Au1 Ge1 La2 in P2_1/m was studied in DFT-r2SCAN, where its formation enthalpy equals -0.90 eV per atom.
Cu2 N1 Ti4 in Fd-3m was studied in DFT-r2SCAN, where its Ti-3d N(E_F) per eV per Ti atom equals 0.80, its Cu-3d N(E_F) per eV per Cu atom equals 0.11 and its N-2p N(E_F) per eV per N atom equals 0.037.